Calculated properties

With GFN1-xTB (tight binding), we obtain for zinc-blende AlAs (F-43m) (+3% shear strain between [001] and [110]) an energy relative to the unstrained cell of 2.302 meV/atom and a shear stress of 1.135 GPa. Calculations on α-MoTe2 (-1% [1-100] uniaxial strain) with rVV10 yield an energy relative to the unstrained cell of 0.863 meV/atom and a uniaxial stress, positive in tension of -1.049 GPa. Calculations on Cd5Hg3S8 (No. 156) (-3% equibiaxial strain in (0001)) with GGA-PBEsol yield an energy relative to the unstrained cell of 13.41 meV/atom and a mean in-plane stress, positive in tension of -2.865 GPa. Calculations on GaSiO3 (P-31m) (+0.75% shear strain between [0001] and [11-20]) with r²SCAN yield an energy relative to the unstrained cell of 0.089 meV/atom and a shear stress of 0.333 GPa. With r²SCAN, we obtain for MgCdZn2Se2S2 (No. 5) (-1.5% equibiaxial strain in (001)) an energy relative to the unstrained cell of 2.778 meV/atom and a mean in-plane stress, positive in tension of -1.281 GPa. With Stillinger-Weber (force field), we obtain for CdZn4Se5 (R3m) (-0.75% biaxial strain in the (0001) plane) an energy relative to the unstrained cell of 1.037 meV/atom and a mean in-plane stress, positive in tension of -0.926 GPa. With MACE-MPA-0 (machine-learned potential), we obtain for AcCuOTe (No. 129) (-1% equibiaxial strain in (001)) an energy relative to the unstrained cell of 1.720 meV/atom and a mean in-plane stress, positive in tension of -1.271 GPa. With r2SCAN+SOC, we obtain for GaAl4PSb4 (No. 160) (+2% equibiaxial strain in (0001)) an energy relative to the unstrained cell of 8.639 meV/atom and a mean in-plane stress, positive in tension of 2.445 GPa. With r2SCAN+D3(BJ), we obtain for RuSe2 (C2/m) (+2.4% shear strain between [001] and [010]) an energy relative to the unstrained cell of 2.591 meV/atom and a shear stress of 1.708 GPa. Calculations on SnFe3Ge2 (No. 191) (uniaxial [11-20] strain of -1.5%, laterally clamped) with BEEF-vdW (remark: doubtful) yield an energy relative to the unstrained cell of 2.503 meV/atom and a uniaxial stress, positive in tension of -3.137 GPa. Calculations on MgZn3S4 (No. 215) (-3% equibiaxial strain in (001)) with LDA yield an energy relative to the unstrained cell of 10.04 meV/atom and a mean in-plane stress, positive in tension of -2.813 GPa. With GGA-PBEsol, we obtain for B3 BeTe (+1.5% [001] uniaxial strain) an energy relative to the unstrained cell of 1.114 meV/atom and a uniaxial stress, positive in tension of 1.193 GPa. Calculations on MgCaO2 (No. 166) (-2.4% (0001) biaxial strain, out-of-plane dimension fixed) with rigid-ion Morse (force field) yield an energy relative to the unstrained cell of 13.72 meV/atom and a mean in-plane stress, positive in tension of -8.387 GPa. Calculations on Ga2Al3P4As (Imm2) (-2.4% biaxial strain in the (010) plane) with r²SCAN yield an energy relative to the unstrained cell of 14.28 meV/atom and a mean in-plane stress, positive in tension of -4.646 GPa. Calculations on In4NSbPAs (No. 8) (uniaxial [010] strain of +1.5%, laterally clamped) with optB88-vdW yield an energy relative to the unstrained cell of 1.452 meV/atom and a uniaxial stress, positive in tension of 1.145 GPa. With vdW-DF3-opt1, we obtain for AlB3N4 (No. 115) (uniaxial [110] strain of +3%, laterally clamped) an energy relative to the unstrained cell of 10.57 meV/atom and a uniaxial stress, positive in tension of 16.33 GPa. Calculations on MgCd3SeTe3 (R3m) (+1.2% shear strain between [11-20] and [0001]) with r²SCAN yield an energy relative to the unstrained cell of 0.186 meV/atom and a shear stress of 0.150 GPa. With CHGNet 0.3.0 (machine-learned potential), we obtain for InGaAl2N4 (No. 82) (+3% (001) biaxial strain, out-of-plane dimension fixed) an energy relative to the unstrained cell of 23.17 meV/atom and a mean in-plane stress, positive in tension of 9.702 GPa. Calculations on zinc blende MgSe (No. 216) (+1.2% equibiaxial strain in (111)) with PBEsol+D3(BJ) yield an energy relative to the unstrained cell of 1.838 meV/atom and a mean in-plane stress, positive in tension of 0.983 GPa. With SOGGA, we obtain for PbSnSSe (P2/m) (+1.6% biaxial strain in the (010) plane) an energy relative to the unstrained cell of 4.246 meV/atom and a mean in-plane stress, positive in tension of 1.655 GPa. With r²SCAN, we obtain for MgZnSSe (No. 115) (+3% (001) biaxial strain, out-of-plane dimension fixed) an energy relative to the unstrained cell of 16.05 meV/atom and a mean in-plane stress, positive in tension of 3.542 GPa. Calculations on InGa3PSb3 (P3m1) (+2% uniaxial strain along [0001]) with GAM yield an energy relative to the unstrained cell of 3.139 meV/atom and a uniaxial stress, positive in tension of 1.750 GPa. With r²SCAN, we obtain for PbSn5Se6 (No. 12) (+3.6% shear deformation between [001] and [010]) an energy relative to the unstrained cell of 3.560 meV/atom and a shear stress of 1.151 GPa. Calculations on Cs2AgAs (No. 63) (+1.5% equibiaxial strain in (001)) with r²SCAN yield an energy relative to the unstrained cell of 1.608 meV/atom and a mean in-plane stress, positive in tension of 0.452 GPa.